Calculated properties

formula  space group  theory  mass per unit volume [g/cm³]  decomposition energy ΔE$_d$ (compound minus competing phases) [meV per atom]  cohesion energy [eV atom⁻¹]
BaZnH$_4$  No. 62  r²SCAN  4.11  -100  2.59